{"formula": "Mn6Co7", "sg": "R-3m, #166", "case": "pressurized to 4 GPa", "xc": "v2-sregTM", "remark": "doubtful", "magnetic moment [μB/atom]": 1.51}